At the r²SCAN+rVV10 level, the band of the skeletal bend at CH bonded to two C and O (mixed with the skeletal bend at Hf bonded to five O; the lower in wavenumber of 2 such; one mode per cell) at the reacting site after the step O-H* + Hf(OiPr)4 → O-Hf(OiPr)3* + iPrOH on alpha-cristobalite SiO2 (101) surface carrying 4.9 × 10¹⁴ single silanols/cm² (slab model with a cell area of 1.6 nm²) (remark: such values missed their lab check in r2SCAN+rVV10; the product may have lower forms) shows a harmonic vibrational wavenumber ν̃ of 348 cm⁻¹ and a harmonic frequency with H replaced by D of 301 cm⁻¹.

According to LAK on r²SCAN geometries, an O atom (bonded to 2 In and 1 Ga; to 2 In and 2 Ga without the defect; 3.94 Å from the defect) at an O vacancy with one H 4.3 Å away (charge -1; as H on metal; the missing O was bonded to 2 In and 1 Ga; the metals nearest to the vacant site are In at 1.8 Å, In at 2.0 Å, In at 2.2 Å, In at 2.3 Å and In at 3.8 Å) in amorphous In-Ga mixed oxide with a molar In-to-Ga ratio of 2:1 (remark: such values missed their lab check; a learned potential made the glass; it may ionize in a larger cell; metals trap two of the electrons, and in HSE06 such forms are almost never as stable as charge +1) has a NQCC C_Q for ¹⁷O of 2.67 MHz.

According to HSE06 on r²SCAN+rVV10 geometries, Ti:ZrO2 in the antipolar Pbca phase, 12.5 cation% Ti (Zr28Ti4O64 SQS supercell, one configuration, matched to the polar phase's (001) plane at 0% biaxial strain, own lowest-energy orientation) (remark: not checked against measurements) has a relative energy with respect to the ferroelectric Pca2_1 film of 9.7 meV per formula unit.

At the HSE06 on r²SCAN geometries level, a Ga atom (neighbours O at 1.84, 1.90 and 1.91 Å; nearest metal In at 3.06 Å; 2.83 Å from the defect) with the most spin in its sphere at an O vacancy holding one H (charge 0; as H on metal; the missing O was bonded to 1 In and 2 Ga; nearest metals Ga at 1.8 Å, In at 2.1 Å, Ga at 2.8 Å, In at 3.5 Å and Ga at 3.7 Å) in amorphous In-Ga mixed oxide with a molar In-to-Ga ratio of 1:1 (remark: a learned potential made the glass; it may ionize in a larger cell; this form is never the stable one in HSE06) shows a s-projected atomic spin population (PAW sphere) of 0.186 electrons, an on-site p spin magnetisation within the PAW radius of 0.131 electrons and a d-projected spin population within the atomic PAW sphere of 0.000 electrons.

According to harmonic transition-state theory on r²SCAN+rVV10//rev-vdW-DF2, the splitting of surface-bound SiH3N(CH3)2 into adsorbed SiH2N(CH3)2 and one hydrogen adatom on the silicon-terminated (111) face of NiSi2 precovered with 15.6 nickel atoms per square nanometer (periodic surface cell of 1.15 square nanometres) (remark: the same calculation in rev-vdW-DF2 missed its lab check on clean surfaces' barriers; may be too fast, as any rise to the separated fragments isn't counted) has a lg(k_fwd/s⁻¹) at 200 °C of 8.5, a lg(k_fwd/s⁻¹) at 300 °C of 9.3, a lg(k_fwd/s⁻¹) at 400 °C of 9.9 and a log10 of the reactive uptake coefficient per gas-surface collision at T = 300 °C of 0.0.

According to r²SCAN on HSE06 geometries, Sc on Hf's site next to Ti on Hf's site in HfZrO4 in Pc (polar orthorhombic phase, Hf and Zr in alternate (001) planes, charge 0, spin 1/2, about C1 symmetry, nucleus: O with 1 Hf at 2.02 Å, 1 Zr at 2.13 Å and 1 Sc at 2.16 Å, 2.71 Å from the atom with the most spin) (remark: a lower, rearranged state exists) has an integrated spin magnetization in the atom's Voronoi volume of 0.052 electrons.

At the r²SCAN level, an In atom (bonded to 5 O; to 6 O without the defect; 2.57 Å from the defect) at an O vacancy holding one H (charge -1; as H on metal; the missing O was bonded to 2 In and 2 Zn; nearest metals Zn at 1.8 Å, Zn at 2.0 Å, In at 2.1 Å, In at 2.6 Å and Zn at 3.8 Å) in glassy InGaZnO4 (remark: not checked against measurements; a learned potential made the glass; it may ionize in a larger cell; metals trap two of the electrons, and in HSE06 such forms are almost never as stable as charge +1; without the cell's charged background, about 0.2 eV higher per unit of positive charge; with the core hole its sign may differ) shows an initial-state In 1s binding energy relative to the average for indium in the defect-free film of -0.17 eV and an initial-state ΔBE(In 1s) vs. the same atom without the defect of 0.41 eV.

At the r²SCAN+rVV10 level, the band of the umbrella of CH3 bonded to Si (3 modes per cell) at the reacting site after the step SiMe3Cl → SiMe3* + Cl* on bare monoclinic HfO2(-111) (1.3 nm² cell) (remark: such values missed their lab check in r2SCAN+rVV10; the product may have lower forms) shows a min. harmonic freq. in the band of 1256 cm⁻¹, a ν̃_harm of the band's highest-wavenumber component of 1272 cm⁻¹, a harmonic vibrational frequency for an electric field normal to the surface of 1268 cm⁻¹ and an infrared absorption wavenumber (harmonic approx., in-plane field) of 1261 cm⁻¹.

At the optB88-vdW on rev-vdW-DF2 geometries level, an ordered monolayer of the amine C10H6F17N (R-NH2 → RNH2*, R = 1H,1H,2H,2H-perfluorodecyl) on bare Ag(111) (2.78 molecules per nm², 1 per cell) (remark: not checked against measurements; noisy by about 0.05 eV) shows a substrate work function before coating of 4.79 eV.

According to HSE06 on r²SCAN geometries, a Ga atom (bonded to 4 O at 1.82 to 1.89 Å) in amorphous 3:2:1 indium-gallium-zinc oxide (sample 6, generated by quenching, no defect introduced) (remark: such values missed their lab check; a learned potential made the glass) has a ⁷¹Ga quadrupole coupling C_Q (eQV_zz/h) of 13.8 MHz.

At the r²SCAN level, an O atom (neighbours Ga at 1.83 Å (which has 4 O), Ga at 1.84 Å (4 O), Ga at 1.93 Å (4 O); 3.35 Å from the defect) at an O vacancy holding one H (charge +1; as H on metal; the missing O was bonded to 1 Ga and 2 Zn; nearest metals Zn at 1.7 Å, Zn at 2.0 Å, Ga at 2.9 Å, Ga at 3.0 Å and Ga at 3.4 Å) in amorphous Ga-Zn oxide (Ga:Zn = 1:1) (remark: such values missed their lab check; a learned potential made the glass) shows a NQCC C_Q for ¹⁷O of 4.21 MHz and an asymmetry ηQ of the quadrupole coupling tensor of 0.17.

At the transition-state theory with Eckart tunneling on PBE0-D3(BJ)//ωB97X-D3(BJ) level, the gas-phase silylation IrCl(CO)3 + SiHCl3 → Ir(SiCl3)(CO)3 + HCl (remark: not checked against measurements) shows a log₁₀[k∞(100 °C)/(cm³ molec⁻¹ s⁻¹)] of -20.9, a log₁₀[k∞(200 °C)/(cm³ molec⁻¹ s⁻¹)] of -19.9, a log₁₀[k∞(300 °C)/(cm³ molec⁻¹ s⁻¹)] of -19.1 and a log₁₀[k∞(400 °C)/(cm³ molec⁻¹ s⁻¹)] of -18.6.